| Formula | Space group | System | Method | Remark | Result |
|---|---|---|---|---|---|
| AuAgCuIn₃ | C2/m | - | GGA-PBEsol | - | near-Fermi-level density of states (DOS, window half-width ≈ 0.4 eV) 0.338 states/eV per atom |
| Hf3ZrRu4Co16 | P-43m | - | GGA-PBEsol | - | near-Fermi-level density of states (DOS, window half-width ≈ 0.4 eV) 1.289 states/eV per atom; spin polarization near the Fermi level -46.14 %; highest spin moment of any atom 1.433 μB; energy of mixing ΔE_mix (reference states: ZrRuCo₄ and HfRuCo₄, both in space group F4̄3m) -0.054 meV/atom |
| Ta₄MoS₁₀ | R3m | vanadium atom occupying a Ta lattice site (site 4 of 4), 25% V substitution | GGA-PBEsol | - | near-Fermi-level density of states (DOS, window half-width ≈ 0.4 eV) 0.481 states/eV per atom; spin polarization near the Fermi level -6.69 %; total magnetic moment per cell 0.781 μB; highest spin moment of any atom 0.944 μB |
| GaB₄P₄Sb | Imm2 | neutral vacancy on the B sublattice (site 2 of 4), supercell size: 50 atoms | r2SCAN+SOC | - | near-Fermi-level density of states (DOS, window half-width ≈ 0.4 eV) 0.072 states/eV per atom |
| WPd₆Zn | P4/mmm | - | r2SCAN+D3(BJ)-ATM | - | near-Fermi-level density of states (DOS, window half-width ≈ 0.4 eV) 0.417 states/eV per atom |
| 4H-NbSe₂ | - | Br atom occupying a Se lattice site (site 1 of 4), on 1 of 24 sublattice sites | TM | - | near-Fermi-level density of states (DOS, window half-width ≈ 0.4 eV) 0.724 states/eV per atom |
| La2CuO4 | Cmce | - | HSE | - | near-Fermi-level density of states (DOS, window half-width ≈ 0.4 eV) 0.109 states/eV per atom |
| AuIn2 | Fm-3m | - | LDA (VWN) | - | near-Fermi-level density of states (DOS, window half-width ≈ 0.4 eV) 0.343 states/eV per atom |
| MoNiB2 | Pnma | - | DFT-LDA | - | near-Fermi-level density of states (DOS, window half-width ≈ 0.4 eV) 0.286 states/eV per atom |
| Y2Ni4GeAs3 | P-4m2 | Co substituting for As (5-fold site), 8.33% Co | GGA-PBEsol | - | near-Fermi-level density of states (DOS, window half-width ≈ 0.4 eV) 0.575 states/eV per atom; spin polarization near the Fermi level -10.28 %; total magnetic moment per cell 2.19 μB; highest spin moment of any atom 1.570 μB |
| KAg₃F₆ | Cmmm | - | GGA-PBEsol | - | near-Fermi-level density of states (DOS, window half-width ≈ 0.4 eV) 0.416 states/eV per atom |
| MnCu3Al4 | P4/mmm | neutral Mn vacancy, 32-atom cell | TM | doubtful | near-Fermi-level density of states (DOS, window half-width ≈ 0.4 eV) 0.368 states/eV per atom; spin polarization near the Fermi level -15.87 %; total magnetic moment per cell 3.906 μB; highest spin moment of any atom 2.597 μB |
| CaPt3P | C2/m | - | MS-PBEl | - | near-Fermi-level density of states (DOS, window half-width ≈ 0.4 eV) 0.404 states/eV per atom |
| TiCo2Ni3Al4 | P4mm | Zn substituting for Al (site 2 of 4), 25% Zn | BLYP | - | near-Fermi-level density of states (DOS, window half-width ≈ 0.4 eV) 0.688 states/eV per atom |
| anti-CdI2-type Ti₂O | - | Ag atom occupying a Ti lattice site, on 1 of 18 sublattice sites | TM | - | near-Fermi-level density of states (DOS, window half-width ≈ 0.4 eV) 0.505 states/eV per atom |
| NbPt2 | Immm | Cr substituting for Nb, 1 in 9 | HSE | - | near-Fermi-level density of states (DOS, window half-width ≈ 0.4 eV) 0.434 states/eV per atom; spin polarization near the Fermi level -0.94 %; highest spin moment of any atom 3.442 μB |
| V4MoCr3 | Pmmm | Fe substituting for Cr (14-fold site), 1 in 12 | r²SCAN | - | near-Fermi-level density of states (DOS, window half-width ≈ 0.4 eV) 0.860 states/eV per atom |
| Ti3FeS6 | P-31c | - | SCAN+rVV10 | - | near-Fermi-level density of states (DOS, window half-width ≈ 0.4 eV) 0.468 states/eV per atom; spin polarization near the Fermi level -39.87 %; highest spin moment of any atom 3.391 μB |
| Ba₂NiPd₃P₈ | P4̄m2 | - | GGA-PBEsol | - | near-Fermi-level density of states (DOS, window half-width ≈ 0.4 eV) 0.316 states/eV per atom; isotropic shear modulus μ (Hill approximation) 35.65 GPa; Hill-averaged Young's modulus 96.12 GPa; highest zone-center phonon frequency of the computed cell 484.7 cm⁻¹; energy of mixing ΔE_mix (reference states: BaPd₂P₄ and BaNi₂P₄, both in space group I4/mmm) 7.252 meV/atom; Poisson's ratio from the Hill-averaged bulk and shear moduli 0.348 |
| Cu₃In | C2/m | - | r²SCAN | - | near-Fermi-level density of states (DOS, window half-width ≈ 0.4 eV) 0.272 states/eV per atom |
| RbLiHgF₆ | P312 | neutral interstitial Hg, supercell size: 27 atoms | HSE | - | near-Fermi-level density of states (DOS, window half-width ≈ 0.4 eV) 0.381 states/eV per atom |
| CaPt4Ag | F-43m | Cd substituting for Ag, 1 in 8 | r2SCAN+SOC | doubtful | near-Fermi-level density of states (DOS, window half-width ≈ 0.4 eV) 0.511 states/eV per atom |
| CoPt₇ | Fm3̄m | Cu atom occupying a Co lattice site, on 1 of 4 sublattice sites | GGA-PBEsol | - | near-Fermi-level density of states (DOS, window half-width ≈ 0.4 eV) 1.263 states/eV per atom; spin polarization near the Fermi level -25.40 %; highest spin moment of any atom 2.157 μB |
| Ti₃GaCN | P3̄m1 | neutral vacancy on the Ti sublattice (next to 6 N), supercell size: 48 atoms | DFT-LDA | - | near-Fermi-level density of states (DOS, window half-width ≈ 0.4 eV) 0.370 states/eV per atom |
| Ti₂SiGe₃ | Pm | - | GGA-PBEsol | doubtful: the average over energy may be far from the value at the Fermi level itself, and can even change the other way | near-Fermi-level density of states (DOS, window half-width ≈ 0.4 eV) 0.345 states/eV per atom |
| MnPdCu₄ | F4̄3m | Mg atom occupying a Mn lattice site, on 1 of 4 sublattice sites | HSE | - | near-Fermi-level density of states (DOS, window half-width ≈ 0.4 eV) 0.277 states/eV per atom; spin polarization near the Fermi level -5.01 %; total magnetic moment per cell 14.17 μB; highest spin moment of any atom 4.550 μB |
| LuNiGa2 | Cmcm | - | HSE | - | near-Fermi-level density of states (DOS, window half-width ≈ 0.4 eV) 0.304 states/eV per atom |
| Sr2Ir2GaSi | P4mm | Al substituting for Si, 1 in 4 | GGA-PBEsol | - | near-Fermi-level density of states (DOS, window half-width ≈ 0.4 eV) 0.449 states/eV per atom |
| Ta₂RuNi₅ | Cmmm | - | rev-vdW-DF2 | - | near-Fermi-level density of states (DOS, window half-width ≈ 0.4 eV) 0.578 states/eV per atom |
| In₆O | R3̄m | - | r²SCAN | doubtful | near-Fermi-level density of states (DOS, window half-width ≈ 0.4 eV) 0.255 states/eV per atom |
| TaNiSi | R3̄m | Ge atom occupying a Si lattice site, on 1 of 8 sublattice sites | r2SCAN-L | - | near-Fermi-level density of states (DOS, window half-width ≈ 0.4 eV) 0.542 states/eV per atom |
| Mg5Rh6Bi | C2/m | neutral Mg-on-Rh antisite (8-fold site), 36-atom cell | GGA-PBEsol | - | near-Fermi-level density of states (DOS, window half-width ≈ 0.4 eV) 0.297 states/eV per atom |